Calculated properties

rutile-type TiO₂ with 2 substitutional W and 1 vacancy, both on the Ti sublattice, per 16 formula units, lowest arrangement found, stress-free, space group Fmmm by r²SCAN+rVV10 (remark: not checked against measurements) => ECoN(W) 5.1, maximum displacement of tungsten atoms from their ideal sites 0.22 Å, maximum displacement of oxygen atoms from their ideal sites 0.15 Å